[GGA-PBEsol] hexagonal CuAl₂SiN₄(112̄0) slab (P6̄m2), 4.7 Å film: average DOS within approximately ±0.2 eV of the Fermi level = 0.301 states/eV per atom
[GGA-PBE] Ru2CoSn (Fm-3m), (110) surface, 4.4 Å film: average DOS within approximately ±0.2 eV of the Fermi level = 1.568 states/eV per atom, spin polarisation in the vicinity of the Fermi level = -3.52 %, largest atomic spin magnetic moment = 1.668 μ_B
[GGA-PBEsol] BaAg2As2 (I4/mmm), (100) surface, 4.5 Å film (remark: doubtful): average DOS within approximately ±0.2 eV of the Fermi level = 0.254 states/eV per atom
[r2SCAN meta-GGA] trigonal Pt₂NiCuAl₅(112̄0) slab (P3m1), 8.1 Å film: average DOS within approximately ±0.2 eV of the Fermi level = 0.492 states/eV per atom
[r2SCAN meta-GGA] orthorhombic TaNb₂N₃(010) slab (Amm2), 4.4 Å film: average DOS within approximately ±0.2 eV of the Fermi level = 0.889 states/eV per atom
[GGA-PBEsol] TaRe (Cmmm), (100) surface, 11.0 Å film: average DOS within approximately ±0.2 eV of the Fermi level = 0.828 states/eV per atom
[GGA-PBE] monoclinic IrCu₅Al₄(010) slab (C2/m), 4.0 Å film: average DOS within approximately ±0.2 eV of the Fermi level = 0.582 states/eV per atom
[GGA-PBEsol] orthorhombic MnFeCo(100) slab (Fmm2), 4.1 Å film (remark: doubtful): average DOS within approximately ±0.2 eV of the Fermi level = 1.387 states/eV per atom, spin polarisation in the vicinity of the Fermi level = -35.54 %, largest atomic spin magnetic moment = 3.489 μ_B
[r2SCAN meta-GGA] 6R-CaSi2 (R-3m), (11-20) surface, 7.7 Å film: average DOS within approximately ±0.2 eV of the Fermi level = 0.255 states/eV per atom
[GGA-PBE] trigonal Ni₂Ga₃(0001) slab (P3̄m1), 9.9 Å film: average DOS within approximately ±0.2 eV of the Fermi level = 0.368 states/eV per atom
[GGA-PBEsol] B1 indium mononitride(001) slab, 13.9 Å film (remark: doubtful): average DOS within approximately ±0.2 eV of the Fermi level = 0.061 states/eV per atom
[GGA-PBEsol] WReB (Fmmm): average DOS within approximately ±0.2 eV of the Fermi level = 0.554 states/eV per atom
[DFT-LDA] rhombohedral TiAlO₃(112̄0) slab (R3c), 9.8 Å film: average DOS within approximately ±0.2 eV of the Fermi level = 0.448 states/eV per atom, spin polarisation in the vicinity of the Fermi level = 89.63 %, largest atomic spin magnetic moment = 0.739 μ_B
[GGA-PBE] orthorhombic PbSi₂Ge₃(010) slab (Imm2), 18.3 Å film: average DOS within approximately ±0.2 eV of the Fermi level = 0.170 states/eV per atom
[r2SCAN meta-GGA] monoclinic RuCo₅(100) slab (C2/m), 12.2 Å film: average DOS within approximately ±0.2 eV of the Fermi level = 0.794 states/eV per atom, spin polarisation in the vicinity of the Fermi level = -37.30 %, largest atomic spin magnetic moment = 1.947 μ_B
[GGA-PBE] orthorhombic TiMoGe₂Si₂(110) slab (F222), 8.4 Å film: average DOS within approximately ±0.2 eV of the Fermi level = 0.578 states/eV per atom